optB88-vdW//rev-vdW-DF2 gives the elementary step cyclo[CCH(O)CH₂CHCHCH]* → cyclo[CCH(O)CHCHCHCH]* + H* on the Ru(101̄1) surface (remark: not checked against measurements) a ΔE_r (each adsorbed species calculated separately) of -0.40 eV.
r2SCAN+rVV10//rev-vdW-DF2 gives the elementary step cyclo[CCHCH(O)CHCHCH]* → cyclo[CCCH(O)CHCHCH]* + H* on the Mo(321) surface (remark: not checked against measurements) a ΔE_r (each adsorbed species calculated separately) of -0.99 eV.